Calculated properties

Calculations on a free-standing (101) film of 8 cation layers cut from polar orthorhombic (Pca21) HfO2 (polar axis c, with 1 × (O replaced by N on the positive face and O replaced by F on the negative face) per 36 Å² cell) with r2SCAN+rVV10 (remark: not checked against measurements) yield a surface energy (mean of both faces, relative to the crystal and free HF and NH3 and H2O at 0 K) of 2.27 J/m2, an energy relative to the bulk monoclinic (P21/c) phase and free HF and NH3 and H2O at 0 K of 690.4 meV per cation, an energy of the crystal that it was cut from relative to the bulk monoclinic (P21/c) phase of 44.8 meV per cation, an energy change from the bare film (per pair of charges put on the faces, taking up HF and NH3 and giving off H2O, negative if favorable) of -0.436 eV, a vacuum level at the polarization's positive face minus that at its negative face of -0.73 eV and a change in ionisation energy from the bare film (from the bulk band edge, mean of both faces) of 0.45 eV.